Calculated properties

Task: estimate the r²SCAN + Landauer transport result for interstitial C at the asymmetric 52.2° grain boundary (3 -4 0)/(2 -11 10) (Σ75) in bcc Mo (site ranked 1 of 140 from the most stable by a learned potential, 0.67 solute atoms per nm²) (remark: this method missed its lab check on pure metals' clean boundaries).
Answer: impurity-induced excess boundary resistance (resistance × area) 0.023 fΩ m², specific resistance 0.968 fΩ m², R̄ (incident from (3 -4 0) grain) 53.6 %, R̄ (incident from (2 -11 10) grain) 52.9 % and ballistic Landauer conductance per unit area 0.5503 ×10¹⁵ S/m²

Q: What does LAK + Landauer transport give for oxygen as an impurity at the asymmetrical 70° (10 -6 -4 1)//(8 -6 -2 -9) boundary in h.c.p. ruthenium (lowest arrangement found, 1.99 solute atoms per nm²) (remark: the same calculation in r2SCAN missed its lab check on pure metals' clean boundaries; the solute changed the boundary's structure)?
A: The impurity-induced excess boundary resistance (resistance × area) is 0.037 fΩ m², the specific resistance is 0.802 fΩ m², the R̄ (incident from (10 -6 -4 1) grain) is 53.1 %, the R̄ (incident from (8 -6 -2 -9) grain) is 58.7 % and the ballistic Landauer conductance per unit area is 0.6970 ×10¹⁵ S/m².